Relaxed structures from a DFT study of these cases:
- Ag in place of one Ni atom 0.1 Å below the Ni/Si-terminated NiSi(010) surface; axes b < a < c
- Ag in place of one Ni atom 1.6 Å below the Ni/Si-terminated NiSi(010) surface; axes b < a < c
- Ag in place of one Ni atom 3.3 Å below the Ni/Si-terminated NiSi(010) surface; axes b < a < c
- Ag in place of one Ni atom 5.0 Å below the Ni/Si-terminated NiSi(010) surface; axes b < a < c

They can include metastable forms, forms that only their symmetry keeps from distorting, and reference structures, such as a clean host or a free molecule. Many lattices were held, and may come from another functional. Learned potentials proposed many of the starting structures, and made any amorphous part.

A slab (1 Ag, 27 Ni and 28 Si atoms), relaxed in rev-vdW-DF2 with the first 16 atoms held:
56
Lattice="7.6088 0 0 -0.6272 7.5829 0 0 0 23.6" pbc="T T F"
Ni 6.301 1.15 5.5
Ni 0.941 2.583 5.5
Si 3.208 2.787 5.5
Si 6.317 3.427 5.5
Ni 2.183 4.942 5.5
Ni 4.431 6.374 5.5
Si 6.699 6.578 5.5
Si 2.199 7.218 5.5
Si 4.782 0.365 7.181
Si 0.283 1.005 7.181
Ni 2.55 1.209 7.181
Ni 4.799 2.641 7.181
Si 0.664 4.156 7.181
Si 3.774 4.796 7.181
Ni 6.041 5 7.181
Ni 0.681 6.433 7.181
Si 3.193 2.788 8.836
Si 6.321 3.415 8.836
Si 6.687 6.586 8.838
Si 2.205 7.212 8.841
Ni 6.289 1.14 8.865
Ni 0.928 2.571 8.875
Ni 2.174 4.934 8.867
Ni 4.422 6.367 8.882
Si 4.766 0.377 10.532
Si 0.276 0.99 10.536
Ni 2.554 1.212 10.527
Ni 4.799 2.644 10.519
Si 0.648 4.164 10.52
Si 3.774 4.767 10.522
Ni 6.048 4.998 10.521
Ni 0.679 6.445 10.516
Ni 6.298 1.139 12.234
Ni 0.946 2.575 12.17
Si 3.218 2.784 12.224
Si 6.312 3.391 12.186
Ni 2.172 4.938 12.176
Ni 4.422 6.362 12.151
Si 6.699 6.599 12.205
Si 2.197 7.213 12.209
Si 0.626 4.169 13.83
Ni 6.018 4.994 13.765
Si 4.802 0.362 13.862
Si 0.317 0.998 13.889
Ni 2.586 1.203 13.89
Ni 4.797 2.667 13.929
Si 3.755 4.813 13.871
Ni 0.653 6.456 13.9
Ni 0.923 2.585 15.389
Ni 2.09 4.94 15.413
Ni 4.443 6.332 15.419
Si 3.171 2.907 15.526
Si 2.314 7.193 15.519
Si 6.475 3.657 15.638
Si 6.757 6.229 15.686
Ag 6.293 1.107 15.906

A slab (1 Ag, 27 Ni and 28 Si atoms), relaxed in rev-vdW-DF2 with the first 16 atoms held:
56
Lattice="7.6088 0 0 -0.6272 7.5829 0 0 0 23.6" pbc="T T F"
Ni 6.301 1.15 5.5
Ni 0.941 2.583 5.5
Si 3.208 2.787 5.5
Si 6.317 3.427 5.5
Ni 2.183 4.942 5.5
Ni 4.431 6.374 5.5
Si 6.699 6.578 5.5
Si 2.199 7.218 5.5
Si 4.782 0.365 7.181
Si 0.283 1.005 7.181
Ni 2.55 1.209 7.181
Ni 4.799 2.641 7.181
Si 0.664 4.156 7.181
Si 3.774 4.796 7.181
Ni 6.041 5 7.181
Ni 0.681 6.433 7.181
Si 3.196 2.79 8.838
Si 6.322 3.416 8.837
Si 6.688 6.585 8.839
Si 2.205 7.202 8.833
Ni 6.293 1.141 8.873
Ni 0.928 2.572 8.877
Ni 2.172 4.93 8.86
Ni 4.422 6.367 8.877
Si 4.765 0.371 10.53
Si 0.281 0.981 10.539
Ni 2.55 1.204 10.509
Ni 4.802 2.647 10.523
Si 0.649 4.164 10.525
Si 3.772 4.773 10.516
Ni 6.048 5.002 10.516
Ni 0.683 6.438 10.52
Ni 6.304 1.14 12.211
Ni 0.923 2.579 12.175
Si 3.173 2.789 12.174
Si 6.326 3.42 12.197
Ni 2.176 4.942 12.181
Ni 4.43 6.35 12.155
Si 6.704 6.568 12.217
Si 2.186 7.217 12.211
Si 4.809 0.359 13.83
Ni 4.77 2.64 13.802
Ni 2.559 1.211 13.863
Si 0.679 4.203 13.871
Si 3.771 4.773 13.877
Ni 6.037 4.959 13.885
Ni 0.665 6.472 13.911
Si 0.239 1.038 13.951
Ni 0.954 2.59 15.386
Si 6.426 3.267 15.428
Ni 2.179 4.931 15.433
Ni 4.404 6.345 15.402
Si 6.582 6.7 15.474
Si 2.302 7.22 15.548
Si 3.192 2.856 15.568
Ag 5.077 1.302 16.381

A slab (1 Ag, 27 Ni and 28 Si atoms), relaxed in rev-vdW-DF2 with the first 16 atoms held:
56
Lattice="7.6088 0 0 -0.6272 7.5829 0 0 0 23.6" pbc="T T F"
Ni 6.301 1.15 5.5
Ni 0.941 2.583 5.5
Si 3.208 2.787 5.5
Si 6.317 3.427 5.5
Ni 2.183 4.942 5.5
Ni 4.431 6.374 5.5
Si 6.699 6.578 5.5
Si 2.199 7.218 5.5
Si 4.782 0.365 7.181
Si 0.283 1.005 7.181
Ni 2.55 1.209 7.181
Ni 4.799 2.641 7.181
Si 0.664 4.156 7.181
Si 3.774 4.796 7.181
Ni 6.041 5 7.181
Ni 0.681 6.433 7.181
Si 3.199 2.785 8.841
Si 6.318 3.409 8.832
Si 6.688 6.591 8.833
Si 2.211 7.204 8.833
Ni 6.286 1.139 8.873
Ni 0.929 2.564 8.865
Ni 2.178 4.93 8.877
Ni 4.423 6.37 8.878
Si 4.773 0.381 10.549
Si 0.259 0.973 10.544
Ni 2.539 1.191 10.507
Ni 4.805 2.649 10.534
Si 0.631 4.148 10.506
Si 3.8 4.786 10.517
Ni 6.058 5.009 10.502
Ni 0.679 6.44 10.513
Si 3.143 2.776 12.139
Ni 2.168 4.959 12.121
Ni 0.916 2.541 12.159
Si 6.347 3.427 12.198
Ni 4.419 6.388 12.18
Si 6.696 6.564 12.223
Si 2.164 7.245 12.245
Ni 6.329 1.122 12.274
Ni 4.749 2.63 13.662
Si 0.686 4.163 13.767
Si 3.798 4.735 13.772
Si 4.808 0.399 13.895
Ni 2.528 1.251 13.924
Ni 6.094 4.978 13.875
Ni 0.661 6.443 13.886
Si 0.231 1.095 14.122
Ni 4.323 6.277 15.308
Ni 2.206 4.957 15.419
Si 6.459 6.758 15.447
Ni 1.07 2.741 15.455
Si 3.391 2.927 15.523
Si 2.283 7.224 15.511
Ag 6.016 2.837 15.905
Si 0.045 4.798 16.156

A slab (1 Ag, 27 Ni and 28 Si atoms), relaxed in rev-vdW-DF2 with the first 16 atoms held:
56
Lattice="7.6088 0 0 -0.6272 7.5829 0 0 0 23.6" pbc="T T F"
Ni 6.301 1.15 5.5
Ni 0.941 2.583 5.5
Si 3.208 2.787 5.5
Si 6.317 3.427 5.5
Ni 2.183 4.942 5.5
Ni 4.431 6.374 5.5
Si 6.699 6.578 5.5
Si 2.199 7.218 5.5
Si 4.782 0.365 7.181
Si 0.283 1.005 7.181
Ni 2.55 1.209 7.181
Ni 4.799 2.641 7.181
Si 0.664 4.156 7.181
Si 3.774 4.796 7.181
Ni 6.041 5 7.181
Ni 0.681 6.433 7.181
Si 3.194 2.786 8.837
Si 6.329 3.42 8.835
Si 6.686 6.584 8.837
Si 2.2 7.209 8.842
Ni 6.295 1.14 8.879
Ni 0.933 2.569 8.873
Ni 2.172 4.929 8.871
Ni 4.42 6.367 8.869
Si 4.758 0.359 10.534
Si 0.298 0.987 10.535
Ni 2.559 1.204 10.543
Ni 4.812 2.647 10.5
Si 0.637 4.149 10.531
Si 3.78 4.788 10.52
Ni 6.049 5.006 10.526
Ni 0.674 6.429 10.522
Si 3.224 2.839 12.149
Ni 6.288 1.15 12.154
Ni 0.92 2.585 12.201
Si 6.312 3.427 12.216
Ni 2.161 4.909 12.19
Ni 4.433 6.351 12.194
Si 6.705 6.588 12.232
Si 2.211 7.147 12.177
Si 4.937 0.307 13.929
Ni 4.801 2.635 13.879
Si 0.645 4.168 13.918
Si 3.764 4.761 13.898
Ni 6.042 4.986 13.887
Ni 0.654 6.451 13.923
Si 0.112 1.07 13.959
Ag 2.548 1.231 14.034
Ni 0.877 2.641 15.531
Ni 2.157 4.891 15.465
Ni 4.427 6.273 15.488
Ni 6.225 1.138 15.595
Si 6.309 3.438 15.61
Si 6.676 6.651 15.587
Si 3.326 2.989 15.786
Si 2.306 7.084 15.802

A slab (1 Ag, 27 Ni and 28 Si atoms), relaxed in rev-vdW-DF2 with the first 16 atoms held:
56
Lattice="7.6088 0 0 -0.6272 7.5829 0 0 0 23.6" pbc="T T F"
Ni 6.301 1.15 5.5
Ni 0.941 2.583 5.5
Si 3.208 2.787 5.5
Si 6.317 3.427 5.5
Ni 2.183 4.942 5.5
Ni 4.431 6.374 5.5
Si 6.699 6.578 5.5
Si 2.199 7.218 5.5
Si 4.782 0.365 7.181
Si 0.283 1.005 7.181
Ni 2.55 1.209 7.181
Ni 4.799 2.641 7.181
Si 0.664 4.156 7.181
Si 3.774 4.796 7.181
Ni 6.041 5 7.181
Ni 0.681 6.433 7.181
Si 3.19 2.785 8.844
Si 6.321 3.411 8.829
Si 6.685 6.582 8.831
Ni 6.289 1.138 8.86
Ni 0.932 2.567 8.88
Ni 2.177 4.939 8.872
Ni 4.42 6.364 8.87
Si 2.208 7.219 8.852
Si 4.775 0.362 10.534
Si 0.279 0.976 10.519
Ni 4.794 2.643 10.504
Si 0.638 4.185 10.499
Si 3.773 4.782 10.543
Ni 6.035 5.008 10.494
Ni 0.685 6.451 10.514
Ni 2.564 1.192 10.575
Ni 0.943 2.574 12.105
Ni 6.301 1.149 12.195
Si 3.212 2.734 12.23
Si 6.329 3.418 12.151
Ni 2.176 4.934 12.175
Ni 4.4 6.381 12.216
Si 6.653 6.588 12.166
Si 2.177 7.258 12.312
Si 0.486 1.014 13.805
Si 0.662 4.093 13.814
Si 3.796 4.766 13.839
Ni 6.073 4.966 13.837
Ni 0.632 6.388 13.781
Si 4.7 0.474 13.866
Ni 4.83 2.694 13.883
Ni 6.378 1.144 15.32
Ni 2.152 4.868 15.345
Ni 4.386 6.38 15.306
Si 2.21 7.155 15.31
Ni 0.945 2.556 15.439
Si 3.171 2.796 15.445
Si 6.431 3.434 15.547
Si 6.634 6.6 15.463
Ag 1.142 0.435 16.916

A slab (1 Ag, 27 Ni and 28 Si atoms), relaxed in rev-vdW-DF2 with the first 16 atoms held:
56
Lattice="7.6088 0 0 -0.6272 7.5829 0 0 0 23.6" pbc="T T F"
Ni 6.301 1.15 5.5
Ni 0.941 2.583 5.5
Si 3.208 2.787 5.5
Si 6.317 3.427 5.5
Ni 2.183 4.942 5.5
Ni 4.431 6.374 5.5
Si 6.699 6.578 5.5
Si 2.199 7.218 5.5
Si 4.782 0.365 7.181
Si 0.283 1.005 7.181
Ni 2.55 1.209 7.181
Ni 4.799 2.641 7.181
Si 0.664 4.156 7.181
Si 3.774 4.796 7.181
Ni 6.041 5 7.181
Ni 0.681 6.433 7.181
Si 3.185 2.789 8.842
Si 6.321 3.424 8.846
Si 6.686 6.568 8.835
Si 2.211 7.217 8.843
Ni 6.276 1.141 8.852
Ni 0.925 2.575 8.896
Ni 2.183 4.945 8.868
Ni 4.421 6.363 8.88
Si 0.252 0.916 10.473
Ni 2.572 1.193 10.541
Ni 4.803 2.638 10.491
Si 0.628 4.239 10.472
Ni 6.036 5.016 10.547
Ni 0.697 6.466 10.547
Si 4.779 0.357 10.551
Si 3.761 4.786 10.551
Ni 6.292 1.137 12.233
Ni 2.184 4.946 12.235
Ni 4.433 6.37 12.226
Ag 0.955 2.556 12.267
Si 3.367 2.784 12.261
Si 6.142 3.449 12.257
Si 6.711 6.589 12.263
Si 2.212 7.221 12.263
Ni 6.031 5.006 13.937
Si 4.818 0.354 13.954
Ni 2.584 1.18 13.969
Ni 4.785 2.64 14.021
Si 3.76 4.821 13.955
Ni 0.688 6.479 13.964
Si 0.245 0.916 14.066
Si 0.643 4.274 14.074
Ni 0.916 2.565 15.482
Ni 4.416 6.348 15.528
Ni 6.249 1.111 15.575
Si 3.153 2.861 15.617
Si 6.388 3.401 15.601
Ni 2.193 4.946 15.561
Si 2.297 7.214 15.637
Si 6.672 6.595 15.686

A slab (1 Ag, 27 Ni and 28 Si atoms), relaxed in rev-vdW-DF2 with the first 16 atoms held:
56
Lattice="7.6088 0 0 -0.6272 7.5829 0 0 0 23.6" pbc="T T F"
Ni 6.301 1.15 5.5
Ni 0.941 2.583 5.5
Si 3.208 2.787 5.5
Si 6.317 3.427 5.5
Ni 2.183 4.942 5.5
Ni 4.431 6.374 5.5
Si 6.699 6.578 5.5
Si 2.199 7.218 5.5
Si 4.782 0.365 7.181
Si 0.283 1.005 7.181
Ni 2.55 1.209 7.181
Ni 4.799 2.641 7.181
Si 0.664 4.156 7.181
Si 3.774 4.796 7.181
Ni 6.041 5 7.181
Ni 0.681 6.433 7.181
Ni 6.283 1.151 8.838
Si 3.214 2.86 8.788
Si 2.23 7.127 8.767
Ni 0.903 2.591 8.885
Si 6.299 3.433 8.867
Ni 2.155 4.907 8.903
Ni 4.435 6.35 8.891
Si 6.703 6.57 8.863
Si 4.939 0.331 10.582
Si 0.112 0.991 10.585
Ag 2.529 1.224 10.585
Ni 4.798 2.649 10.579
Si 0.63 4.151 10.58
Si 3.759 4.772 10.58
Ni 6.034 4.999 10.58
Ni 0.665 6.431 10.578
Ni 6.281 1.152 12.335
Ni 0.907 2.593 12.27
Si 6.293 3.431 12.291
Ni 2.157 4.905 12.26
Ni 4.431 6.353 12.269
Si 6.7 6.568 12.293
Si 3.233 2.868 12.379
Si 2.217 7.119 12.394
Ni 2.556 1.203 13.948
Si 4.774 0.369 13.992
Si 0.297 1.006 13.986
Ni 4.799 2.657 14.019
Si 0.659 4.151 13.979
Si 3.774 4.821 14
Ni 6.043 4.991 13.974
Ni 0.647 6.424 13.991
Ni 6.285 1.13 15.529
Ni 0.923 2.556 15.536
Ni 2.149 4.919 15.537
Si 3.168 2.851 15.638
Si 6.403 3.408 15.635
Ni 4.393 6.364 15.55
Si 6.648 6.643 15.636
Si 2.244 7.202 15.634
